Computed values

## amorphous InGaZnO4 of low density (5.53 g/cm³), O atom (bonded to 1 In and 2 Ga; 3.68 Å from the defect) at interstitial H (charge -1; as H on metal; nearest metals Zn at 1.7 Å, In at 1.9 Å, Zn at 2.9 Å, In at 2.9 Å and In at 3.4 Å)
r²SCAN results
remark: not checked against measurements; a learned potential made the glass; usually not the lowest form at this charge; without the cell's charged background, about 0.2 eV higher per unit of positive charge; with the core hole its sign may differ
initial-state O 1s binding-energy shift (relative to its element's mean in the defect-free film): 0.76 eV
initial-state O 1s binding-energy shift (relative to the same atom without the defect): 0.01 eV